vdW-DF3-opt2 predicts that InNbCN (P-6m2) has a density of states N(E) averaged over approximately E_F ± 0.2 eV of 0.611 states/eV per atom.

DFT (PBEsol) predicts that K₂SnAs₂ (Ibam, no. 72) has a transverse acoustic velocity v_T in polycrystalline form of 1.428 km s⁻¹ and a θ_D^el of 148.4 K.

PET-OMat-S (machine-learned potential) predicts that Mg2ScAu2Ga2 (R-3m) has a ΔH_f of -0.54 eV/atom.

DFT (r2SCAN) predicts that Fe₂Pt (C2/m, no. 12) has a computed bandgap energy of 0.00 eV.

PET-MAD-S 1.6 (machine-learned potential) predicts that Sn2Pb11Si (R3m) has a G_VRH of 12.39 GPa, a VRH Young's modulus of 33.15 GPa, a second-order elastic constant C11 of 53.21 GPa, a second-order elastic constant C12 of 26.45 GPa, a second-order elastic constant C13 of 22.58 GPa and a second-order elastic constant C33 of 56.39 GPa.

r2SCAN+D3(BJ) gives Bi₄As₂Te₃ (P-3m1, no. 164) a directionally averaged hole effective mass (harmonic mean) of 0.120 m₀.

optB88-vdW predicts that InF₃ (R-3c, no. 167) has a computed minimum vertical band gap of 4.378 eV. Experimentally, it has a band gap of 8.2 eV.

HSE06+D3 gives ordered Ga₂S₂Te₀.₅Se₀.₅ (Cm, no. 8) (at the lattice parameters of Al₄S₄TeSe) an average nearest-neighbor distance of 2.331 Å and a mean distance between the Ga site and its first-shell neighbors of 2.369 Å.